DFT results

GGA-PBEsol gives an isolated Ta adatom on Ru(0001) under 3% biaxial tensile strain (remark: the same calculation in r2SCAN+rVV10 missed its lab check on metal adatoms) an energy of adsorption from the free atom (negative for stable adsorption) of -8.837 eV.

HISS predicts that H interstitial in amorphous In-Si-O (In:Si = 14:1) (simulation cell of 152 atoms, sample ID 2, Fermi level at the conduction band bottom, energies vs. ½H2) (remark: a learned potential made the glass; not checked against measurements) has a minimum formation energy among the sites for charge +1 of -1.08 eV and a ΔEf(q = -1) at the lowest-energy site, with q = -1 limited to the hydride of 0.84 eV.

r²SCAN gives an O atom (bonded to 1 Ga and 3 Zn; 2.78 Å from the defect) (the lower in shift of 2 such) at an O vacancy holding one H (charge -1; as H on metal; the missing O was bonded to 2 Ga and 1 Zn; nearest metals Ga at 1.6 Å, Zn at 2.0 Å, Ga at 2.9 Å, Zn at 3.0 Å and Zn at 3.3 Å) in a-Ga-Zn-O (cation ratio Ga:Zn = 1:5) (remark: not checked against measurements; a learned potential made the glass; metals trap two of the electrons, and in HSE06 such forms are almost never as stable as charge +1; without the cell's charged background, about 0.2 eV higher per unit of positive charge; with the core hole its sign may differ) a ΔEB(O 1s, initial state) with respect to the pristine-film O average of 0.49 eV and an O 1s binding energy shift without final-state effects, relative to the same atom in the absence of the defect of 0.09 eV.

optB86b-vdW on r²SCAN geometries gives a Hf atom occupying a Si lattice site in orthorhombic ZrSi2 [Cmcm] (lowest-energy inequivalent site, rich limits bounded by the elemental phases or spontaneous vacancy formation, competing compounds not considered) (remark: not checked against measurements) a dissolution energy of Hf from bulk Hf (Zr-rich) of 0.25 eV and a dissolution energy of Hf from bulk Hf (Si-rich) of 1.26 eV.

HSE06-D3(BJ)//r²SCAN+rVV10 gives the etch step (*NH)3SiF + HF(g) + NH3(g) → (*NH)2SiF2 + *NH2 + NH3(g) (HF breaking the Si-N back bond, with NH3 as the proton's relay; NH in place of three of the site's O neighbours) on hydroxylated α-cristobalite SiO2(101) with 4.9 single silanols per nm² (cell area 1.63 nm²) (remark: r2SCAN+rVV10 missed its lab check on barriers; a higher saddle may lie on the way; the saddle covers only a later part of the step; the saddle covers only part of the step) an activation barrier relative to the adsorbed state of 0.97 eV, a saddle-point energy relative to the separated reactants of -0.53 eV, a backward barrier from the adsorbed product state of 0.51 eV and an Ea,overall (largest rise from any state to a later one, incl. desorption) of 1.07 eV.

r²SCAN ΔSCF on r²SCAN+rVV10 geometries gives a Si atom (bonded to C and 3 Cl, and to O of the surface) of intact adsorbed SiMeCl3 on amorphous HfO2 with 6.7 OH per nm² (coverage 0.84 per nm²) (remark: not checked against measurements; one small patch, and a learned potential made the glass; at best metastable, as a reacted form is lower; a bond of the surface opens) a core-level Si 2p3/2 binding-energy shift (relative to Si bonded to C and 3 Cl in gaseous SiMeCl3) of -1.96 eV, an initial-state part of the Si 2p3/2 shift (relative to Si bonded to C and 3 Cl in gaseous SiMeCl3) of -0.75 eV and a final-state (screening) part of the Si 2p3/2 shift (relative to Si bonded to C and 3 Cl in gaseous SiMeCl3) of -1.21 eV.

r²SCAN gives an O atom (bonded to 3 In and 1 Ga; to 2 In and 1 Ga without the defect; 2.92 Å from the defect) at an O vacancy with one H 3.7 Å away (charge -1; as H on metal; the missing O was bonded to 1 In and 2 Ga; the metals nearest to the vacant site are In at 1.5 Å, In at 2.0 Å, In at 2.4 Å, In at 3.3 Å and Ga at 3.3 Å) in a-In-Ga-O (cation ratio In:Ga = 1:1) (remark: not checked against measurements; a learned potential made the glass; it may ionize in a larger cell; metals trap two of the electrons, and in HSE06 such forms are almost never as stable as charge +1; without the cell's charged background, about 0.2 eV higher per unit of positive charge; with the core hole its sign may differ) a ΔEB(O 1s, initial state) with respect to the pristine-film O average of -0.23 eV and an O 1s binding energy shift without final-state effects, relative to the same atom in the absence of the defect of 0.00 eV.

rev-vdW-DF2 with spin-orbit coupling gives a bilayer of GaSe-type GaInS2 (S-Ga-In-S from the bottom) on SnSe2 in AbC BaaB stacking (anion positions in capital letters, lowest plane first, strained to remove the lattice mismatch) (remark: not checked against measurements) an energy of the valence band top at the Gamma point measured from the vacuum level above of -6.247 eV, a layer-projected weight of the valence band maximum (VBM) on layer 1 from the bottom of 100 %, a layer-projected weight of the valence band maximum (VBM) on layer 2 from the bottom of 0.00 %, an EC(M) − E_vac,top of -5.710 eV, a share of the CBM partial charge density in layer 1 from the bottom of 98 % and a share of the CBM partial charge density in layer 2 from the bottom of 2 %.

r²SCAN ΔSCF predicts that an O atom (neighbours Zn at 1.90 Å (which has 4 O), Zn at 1.95 Å (4 O), Zn at 2.01 Å (4 O), In at 2.16 Å (5 O)) in a-In-Zn-O (cation ratio In:Zn = 1:3) (defect-free quenched configuration #7) (remark: not checked against measurements; a learned potential made the glass) has an EB(O 1s) − ⟨EB(O 1s, defect-free film)⟩ of 0.25 eV.

r²SCAN gives interstitial Pd in HfZrO4 [Cmmm] a QTAIM charge of the Pd atom with the defect in the +4 charge state of 1.38 e, a QTAIM charge of the Pd atom with the defect in the +3 charge state of 1.12 e, a QTAIM charge of the Pd atom with the defect in the +2 charge state of 0.78 e, a QTAIM charge of the Pd atom with the defect in the +1 charge state of 0.43 e, a QTAIM charge of the Pd atom with the defect in the 0 charge state of 0.05 e and a QTAIM charge of the Pd atom with the defect in the -2 charge state of -0.65 e.

LC-ωPBE-D3(BJ)/SMD//B3LYP-D4 gives the HF-induced Si-Si cleavage of the SiGe model cluster Si(OH)3-Si(GeH3)3 in water (1 M etchant, 3 more waters treated explicitly, associative channel) (remark: this method missed its lab check) a Gibbs energy ΔG of the post-reactive complex relative to the reactants at infinite separation (25 °C) of -86.8 kJ mol⁻¹.

rev-vdW-DF2 predicts that the loss of one H atom from adsorbed HCOOH to the Mo(110) surface, leaving COOH* and H*, at a N(CH3)2 precoverage of 4.5 per nm² (A = 1.12 nm²) (remark: not checked against measurements; the layer rearranges into a higher form than its reference, and a lower one may exist) has a reaction energy with each species adsorbed separately of -0.71 eV.

rev-vdW-DF2 with spin-orbit coupling predicts that the AbC BcA stacking configuration of parallel bilayer CdCl2 (bottom-up stacking notation, uppercase anions) (remark: not checked against measurements) has an energy of the valence band top at the Gamma point measured from the vacuum level above of -8.077 eV, a layer-projected weight of the valence band maximum (VBM) on layer 1 from the bottom of 50 %, a layer-projected weight of the valence band maximum (VBM) on layer 2 from the bottom of 50 %, a Γ-point CB edge position vs. top vacuum level of -4.472 eV, a share of the CBM partial charge density in layer 1 from the bottom of 50 % and a share of the CBM partial charge density in layer 2 from the bottom of 50 %.

RPBE//rev-vdW-DF2 gives the fragmentation of surface-bound Ni(CH3NC(CH3)NCH2) into adsorbed atomic nickel and adsorbed CH3NC(CH3)NCH2 on the aluminum-terminated Ni2Al3(10-11) facet (remark: this method puts whole depositions too far uphill) a reaction energy with each species adsorbed separately of -0.38 eV.

HISS predicts that Ti on Si's site near the interface of SiO2 on the polar faces of 4H-SiC (1.3 Å into the 4H-SiC from interface 2, the C face, (000-1), of 4H-SiC against SiO2, at a site bonded to 4 C, Fermi level at the VBM of 4H-SiC, against hcp Ti and Si) (remark: one site in one model; a hybrid's energy for a metal is a doubtful reference; not checked against measurements) has a defect formation energy E_f for q = +1 of 0.75 eV, a defect formation energy E_f for q = 0 of 1.07 eV and a defect formation energy E_f for q = -1 of 4.20 eV.

RPBE + transition-state theory with a kT/h prefactor gives a Si dangling bond (backed by three Si, a centre of the Pb family) near the interface of SiO2 on (110)-oriented Si (0.9 Å into the Si from interface 1, total charge 0, reaction: Si• + H2S → Si-SH + H) (remark: one path at one site in one model; the bonds that change differ from those named; the released atom ends up bonded, not free; the products have a lower arrangement; not checked against measurements) a log10 of the reverse-reaction rate per second with zero-point vibrational energy correction, 125 °C of 8.8 and a log10 of the reverse-reaction rate per second with zero-point vibrational energy correction, 400 °C of 10.7.

r²SCAN+rVV10 predicts that an unsupported (110) thin film of I41/amd anatase TiO2 with a thickness of 12 metal-atom layers (H2O adsorbed on both faces, 3 per 25 Å² on each) (remark: not checked against measurements; some molecules are loosely bound and turn easily; sensitive to the arrangement of H) has a mean cation q_Bader (cation layer 7 from the higher-E_vac face) of 2.36 e, a mean cation q_Bader (cation layer 8 from the higher-E_vac face) of 2.36 e, a mean cation q_Bader (cation layer 9 from the higher-E_vac face) of 2.36 e, a mean cation q_Bader (cation layer 10 from the higher-E_vac face) of 2.36 e, a mean cation q_Bader (cation layer 11 from the higher-E_vac face) of 2.34 e and a mean cation q_Bader (cation layer 12 from the higher-E_vac face) of 2.35 e.

r²SCAN gives an O atom (bonded to 4 Zn; 3.16 Å from the defect) at an O vacancy (charge +2; the missing O was bonded to 2 In and 2 Zn; nearest metals Zn at 2.3 Å, Zn at 2.4 Å, In at 2.4 Å, In at 2.7 Å and Zn at 2.9 Å) in a-In-Zn-O (cation ratio In:Zn = 1:5) (remark: not checked against measurements; a learned potential made the glass; without the cell's charged background, about 0.2 eV higher per unit of positive charge; with the core hole its sign may differ) a ΔEB(O 1s, initial state) with respect to the pristine-film O average of 0.01 eV and an O 1s binding energy shift without final-state effects, relative to the same atom in the absence of the defect of 0.37 eV.

HSE06 gives V_O in amorphous In-Ta-O (In:Ta = 5:1 at. ratio) (mean over 3 sampled sites, local environment of O: 2 In + 1 Ta) (remark: a learned potential made the glass; not checked against measurements; the RPA puts such levels lower in energy; single trapped electrons weren't searched, and may be lower in hybrids; at some sites another trap is over 1 eV lower) an EC − ε(+2/0), both charge states at one site of -0.24 eV.

RPBE//rev-vdW-DF2 predicts that Al(C2H5)3 on N(CH3)2-covered, Al-terminated Al3Ta(110) (N(CH3)2 coverage 2.9 nm⁻²) (A = 1.4 nm²) (remark: the same calculation in rev-vdW-DF2 missed its lab check on clean surfaces; it may split as it lands; an adsorbed state may be short-lived; it binds differently on the clean surface) has a change in E_ads with respect to the pristine surface (positive = less strongly bound) of 0.34 eV.

PBEsol on r²SCAN geometries gives an additional tungsten atom in the amorphous HfO2 matrix (EF = Eg/2 above the VBM) (remark: not checked against measurements; a learned potential made the glass; this method may prefer other sites) an energetically favoured charge state of 5 e.

r²SCAN+rVV10 on rescaled PBEsol geometries predicts that the solute Ge on the (100) surface of Cu [Fm-3m] (unreconstructed, with the step along [011], on the vicinal (9 -1 1) surface with terraces 11.4 Å wide, one Ge per 7.6 Å of step, relative to Ge in place of a top-layer Cu atom in the terrace's middle) (remark: not checked against measurements) has a site energy for substitution of a step-edge Cu atom of -0.19 eV, a relative energy of the solute on a first-layer Cu lattice site at the base of the step of 0.21 eV, a site energy E_site as an adatom attached to the step edge (bulk reference for the extra host Cu atom) of 0.08 eV and an energy of the terrace adatom site, with the extra Cu atom at its bulk chemical potential of 0.39 eV.

PBEsol on rescaled r²SCAN geometries predicts that an extra He atom in amorphous MoN (mean over cells, most stable site half filled in equilibrium with ideal He gas) (remark: not checked against measurements; a learned potential made the glass) has a log10 of the gas pressure in bar at 25 °C of 22.1, a log10 of the gas pressure in bar at 100 °C of 18.9 and a log10 of the gas pressure in bar at 400 °C of 13.2.

r²SCAN on HSE06 geometries predicts that a Ti atom occupying a Mg lattice site in B1 MgO (charge +1, spin 1/2, about D4h symmetry, nucleus: O with 1 Ti at 2.09 Å and 5 Mg at 2.12 to 2.14 Å, 2.09 Å from the atom with the most spin, mean of 4 alike) has a ¹⁷O quadrupole coupling constant of 0.83 MHz and a ∫(ρ↑ − ρ↓) dV over the atom's Voronoi cell of 0.030 electrons.